Calculated properties

1. silicon, substitutional Sn complexed with Cu in an interstitial position, charge 0, spin 1/2, about C2v symmetry, nucleus: Si with 4 Si at 2.34 to 2.36 Å, 4.77 Å from the atom with the most spin, mean of 2 alike: PBEsol on HSE06 geometries (remark: probably depends on the cell's size) spin density integrated over the atom's Voronoi cell 0.019 electrons
2. 4H-silicon carbide, substitutional Au on the Si site, 4H polytype, charge 0, spin 3/2, on the hexagonal site of Si, about C3v symmetry, nucleus: C with 4 Si at 1.88 to 1.89 Å, 4.77 Å from the atom with the most spin, mean of 3 alike: r2SCAN on HSE06 geometries spin density integrated over the atom's Voronoi cell 0.035 electrons
3. diamond-cubic Ge (Fd-3m), interstitial Co, at the measured lattice, charge +1, spin 1, about Td symmetry, nucleus: Ge with 4 Ge at 2.45 to 2.49 Å and 1 Co at 2.53 Å, 2.53 Å from the atom with the most spin, mean of 4 alike: HSE06 spin density integrated over the atom's Voronoi cell 0.018 electrons, net s-electron spin within the atom's projector augmented-wave sphere 0.001 electrons, p contribution to the site's PAW-sphere spin magnetisation 0.014 electrons, atomic d spin population ρ<sub>d</sub> (PAW sphere) -0.003 electrons
4. monoclinic HfO2 (P21/c), Si on Hf's site next to Si on Hf's site, charge -1, spin 1/2, about C1 symmetry, nucleus: Hf with 7 O at 2.04 to 2.23 Å, 3.46 Å from the atom with the most spin: PBEsol on HSE06 geometries (remark: this charge is never the stable one) spin density integrated over the atom's Voronoi cell 0.010 electrons
5. cubic Y2O3 (Ia-3), Cl on O's site, charge 0, spin 1/2, about C1 symmetry, nucleus: Y with 6 O at 2.27 to 2.34 Å, 3.62 Å from the atom with the most spin: PBEsol on HSE06 geometries spin density integrated over the atom's Voronoi cell 0.110 electrons
6. disilicon dinitride oxide (Cmc2<sub>1</sub>), substitutional C on the N site complexed with substitutional C on the N site, charge 0, spin 1, about C1 symmetry, nucleus: Si with 1 O at 1.63 Å, 2 N at 1.72 to 1.73 Å and 1 C at 1.81 Å, 1.81 Å from the atom with the most spin: DD-PBE0 on HSE06 geometries spin density integrated over the atom's Voronoi cell 0.017 electrons
7. ordered Hf<sub>0.5</sub>Zr<sub>0.5</sub>O<sub>2</sub> (Pc), substitutional C on the O site complexed with substitutional W on the Hf site, polar orthorhombic phase, Hf and Zr in alternate (001) planes, charge -1, spin 1/2, on the O site with 1 Hf and 2 Zr at a mean 2.11 Å, about C1 symmetry, nucleus: Hf with 7 O at 2.03 to 2.28 Å, 3.75 Å from the atom with the most spin: HSE06 spin density integrated over the atom's Voronoi cell 0.003 electrons, atomic d spin population ρ<sub>d</sub> (PAW sphere) 0.003 electrons
8. monoclinic zirconium dioxide, substitutional Ga on the Zr site complexed with substitutional Ta on the Zr site, charge -1, spin 1/2, about C1 symmetry, nucleus: Zr with 7 O at 2.06 to 2.33 Å, 3.27 Å from the atom with the most spin: DD-PBE0 on HSE06 geometries spin density integrated over the atom's Voronoi cell 0.062 electrons